DFT results

compound, symmetry, system, measured, method, remark, result
monoclinic Ca₂LaYGa₄Si₂Ge₂, #12, -, -, GGA-PBEsol, -, V/N 21.4 Å3/atom
trigonal Rb₂LiCrI₆, #164, -, -, HSE, -, calculated band gap 1.94 eV
triclinic Sc₈TiC₆, #1, near configuration, -, HSE, -, density of states within about 0.4 eV of the Fermi energy 0.514 states/eV per atom
Pb5STe4, C2/m, "(010) surface, 9.0 Å film", -, HSEsol+SOC, -, calculated lowest direct bandgap 1.115 eV
Sc3Ru2In3, P-62m, "Cd substituting for In, 1 in 9", -, GGA-PBEsol, -, substitution energy 0.31 eV
trigonal NbSn₄S₈Se₂, #164, "Pb-on-Sn substitution (next to 3 S and 3 Se), 1 out of 16", -, rVV10, -, density of states within about 0.4 eV of the Fermi energy 0.241 states/eV per atom
beta-MoNi₄, -, -, -, WC, -, density of states within about 0.2 eV of the Fermi energy 1.039 states/eV per atom
trigonal BaCo₂F₆, #162, -, -, GGA-PBEsol, -, bulk modulus 67 GPa
tetragonal V₃Rh₂ (101), #139, 8.6 Å thick layer, -, HSE, -, density of states within about 0.2 eV of the Fermi energy 0.537 states/eV per atom
MoIr2, I41/amd, "(001) surface, 5.8 Å film", -, HSE, doubtful: it includes the strain energy of another functional's geometry, E_surf 3.94 J m⁻²
monoclinic LaTiO₃ (001), #12, 11.7 Å thick layer, "bulk LaTiO3 (orthorhombic perovskite, Pbnm, Pnma): band gap = 0.2 eV", AM05, doubtful: the gap is so narrow that the bands may be crossed or inverted, calculated lowest direct bandgap 0.162 eV
SrSnS2, P21/m, -, -, PET-OMat-S (machine-learned potential), -, lowest optical phonon frequency at Γ (imaginary shown as negative) 44.28 cm⁻¹
orthorhombic La₂RhPtZn₄, #38, -, -, vdW-DF2, -, density of states within about 0.4 eV of the Fermi energy 0.483 states/eV per atom
rhombohedral Cd₃HgS₂Se₂ (11-20), #160, 10.5 Å thick layer, -, HSE, -, E_surf 0.30 J m⁻²
Ti3V2C5, -, "(010) film, about 8 Å thick, with Cr for the outermost Ti", -, r²SCAN, -, density of states within about 0.2 eV of the Fermi energy 0.448 states/eV per atom; spin polarization P close to the Fermi level 44.90 %
Zr2Ni4ZnAl, P-3m1, "(10-10) surface, 7.0 Å film", -, GGA-PBEsol, -, E_surf 2.53 J m⁻²
orthorhombic Y₂ScInN₄, #65, "neutral N vacancy defect (next to 1 In, 1 Sc and 4 Y), 32-atom supercell, referenced to the pure elements", -, HSE, doubtful: it includes the strain energy of another functional's geometry, ΔEf 3.41 eV
rhombohedral Cd₅SSeTe₃, #160, -, -, HSE, -, calculated lowest direct bandgap 0.996 eV
trigonal ZrAgAl, #157, "neutral Ag self-interstitial, 27-atom supercell, referenced to the pure elements", -, r²SCAN, -, ΔEf 2.21 eV
orthorhombic MgZrCo, #63, -, -, MACE-MPA-0 (machine-learned potential), doubtful: it relaxed to a cell whose proportions differ from the given one's by over 8%, VRH shear modulus G 29.18 GPa; aggregate Young's modulus Y (VRH) 76.23 GPa; Poisson's ratio νH in the Hill approximation 0.306; longitudinal sound velocity vl (polycrystalline) 4.509 km/s; polycrystalline shear wave velocity 2.383 km/s; Debye temperature from elastic wave velocities 298.3 K
trigonal SrFeCr₂O₈, #147, "Cl-on-O substitution (1-fold site), 1 out of 24", -, r²SCAN, -, density of states within about 0.4 eV of the Fermi energy 0.209 states/eV per atom; spin polarization P close to the Fermi level -68.72 %; net spin magnetic moment per cell 15 μB; maximum local spin moment 3.777 μB
BaSrTe2, P4/mmm, "(110) surface, 13.6 Å film", -, MACE-MPA-0 (machine-learned potential), -, E_surf 0.25 J m⁻²
orthorhombic NaCoF₃ (110), #63, 8.5 Å thick layer, -, r²SCAN+rVV10, -, maximum local spin moment 2.692 μB
rhombohedral Y₂CBr₂, #166, -, -, HSE12, -, calculated largest energy gap near the Fermi level 1.853 eV; calculated highest occupied to lowest unoccupied eigenvalue gap 1.853 eV